First-principles data

crystal, symmetry, case, theory, bulk elastic modulus [GPa]
W5Cr4V3, "Imm2, No. 44", -, DFT-PBEsol, 274
Ta4CoP, I422, -, PET-OMat-S (machine-learned potential), 215
NbAlO4, "F-43m, No. 216", -, vdW-DF3-opt1, 96
YMgB4, P6/mmm, 1 + 1 superlattice, hybrid DFT (HSE06), 155
CuCoTi, "Cmcm, No. 63", -, DFT (r2SCAN), 181
VWC, "P-3m1, No. 164", -, PET-MAD-S 1.6 (machine-learned potential), 268
InHg2CuSe4, "I-42m, No. 121", -, DFT-PBEsol, 57
Zn3Cd3S2Se4, "P3m1, No. 156", -, Stillinger-Weber (force field), 66
ordered NaIn0.5Ga0.5S2, "I-42m, No. 121", -, DFT (LDA), 46
LaZn3Al, I4mm, -, DFT-PBEsol, 79
SrAg2Al3, P6/mmm, -, DFT-PBEsol, 77
ordered Ta0.5Nb0.5C, "P-6m2, No. 187", -, DFT-PBEsol, 261
YZn3Ni2, Cmmm, -, hybrid DFT (HSE06), 105
CaLa2Zn, P4/mmm, -, PET-OMat-S (machine-learned potential), 26
ordered Sr0.75Ca0.25Br2, "I4/mmm, No. 139", -, HSE12s, 31
Ge3Si2C, "I-4m2, No. 119", -, GFN1-xTB (tight binding), 95
TiNbSi, "I4/mmm, No. 139", -, DFT-PBEsol, 176
MgK2ZnH6, Fm-3m, -, DFT-PBEsol, 42
Hg3Cd3S5Se, P3m1, -, DFT-PBEsol, 59
MgKCsSe2, "I-4m2, No. 119", -, PET-OMAD-S (machine-learned potential), 15
ordered Rb0.5K0.5Sr0.75Ca0.25Sb, "Fmm2, No. 42", -, DFT-PBEsol, 16
NiCuTe, F-43m, -, PET-OMat-S (machine-learned potential), 103
IrRuTiMg, "F-43m, No. 216", -, DFT-PBEsol, 200
NbTi3Zr4Ge4, "I-42m, No. 121", -, MACE-MPA-0 (machine-learned potential), 133